DFT results

- Zn2CaO3 in Immm: HSEsol volume per atom 11 A^3/atom
- Au2NiCo3Mn2N in Fmm2: r²SCAN first-shell Co bond distance (max.) 2.009 Å